DFT results

When monoclinic Ag2CoSnO4 (#12) ((110)-layered antiferromagnetic order) is calculated with PW91+U (remark: doubtful: it includes the strain energy of another functional's geometry), the total energy with respect to the ferromagnetically initialised solution is -0.18 meV per Co atom. When rhombohedral Ta3NbCo8 (#160) (without spin polarization) is calculated with DFT (PBE) (remark: doubtful: it includes the strain energy of another functional's geometry), the total energy with respect to the ferromagnetically initialised solution is 1.23 meV per Co atom.